We ran r2SCAN meta-GGA on BaInSn in P3m1, trigonal and found that its reflectance (450 nm) is 44 %, its reflectance (550 nm) is 37 %, its reflectance (633 nm) is 45 % and its reflectance (650 nm) is 47 %. When Rh2FeIn in P4/mmm, tetragonal is calculated with r2SCAN meta-GGA, the reflectance (450 nm) is 62 %, the reflectance (550 nm) is 60 %, the reflectance (633 nm) is 59 % and the reflectance (650 nm) is 59 %. We ran r2SCAN meta-GGA on ordered Mg2In0.5Ga0.5 in C2/m, monoclinic and found that its reflectance (450 nm) is 86 %, its reflectance (550 nm) is 85 %, its reflectance (633 nm) is 83 % and its reflectance (650 nm) is 82 %. We ran r2SCAN meta-GGA on Zr4C3As in P63/mmc and found that its reflectance (450 nm) is 42 %, its reflectance (550 nm) is 41 %, its reflectance (633 nm) is 39 % and its reflectance (650 nm) is 39 %. When SrMgZn17 in R3m, rhombohedral is calculated with r2SCAN meta-GGA, the reflectance (450 nm) is 78 %, the reflectance (550 nm) is 76 %, the reflectance (633 nm) is 74 % and the reflectance (650 nm) is 74 %. When HfNbSi2P2 in P4mm, tetragonal is calculated with r2SCAN meta-GGA, the reflectance (450 nm) is 51 %, the reflectance (550 nm) is 46 %, the reflectance (633 nm) is 43 % and the reflectance (650 nm) is 42 %. When SrAgIn5 in P4/mmm, tetragonal is calculated with r2SCAN meta-GGA, the reflectance (450 nm) is 73 %, the reflectance (550 nm) is 76 %, the reflectance (633 nm) is 78 % and the reflectance (650 nm) is 78 %. When Sc3ZnO in P63/m, hexagonal is calculated with r2SCAN meta-GGA, the reflectance (450 nm) is 44 %, the reflectance (550 nm) is 48 %, the reflectance (633 nm) is 43 % and the reflectance (650 nm) is 42 %. We ran r2SCAN+rVV10 on Sn2AsSe in I41/amd and found that its reflectance (450 nm) is 68 %, its reflectance (550 nm) is 66 %, its reflectance (633 nm) is 61 % and its reflectance (650 nm) is 61 %. When ZrPd9Au2 in P4/mmm, tetragonal is calculated with r2SCAN meta-GGA, the reflectance (450 nm) is 56 %, the reflectance (550 nm) is 57 %, the reflectance (633 nm) is 59 % and the reflectance (650 nm) is 60 %. When Ag7ZnAl4 in C2/m, monoclinic is calculated with r2SCAN meta-GGA, the reflectance (450 nm) is 63 %, the reflectance (550 nm) is 65 %, the reflectance (633 nm) is 66 % and the reflectance (650 nm) is 67 %. We ran r2SCAN meta-GGA on V3W2Mo in Cmmm and found that its reflectance (450 nm) is 54 %, its reflectance (550 nm) is 57 %, its reflectance (633 nm) is 59 % and its reflectance (650 nm) is 60 %.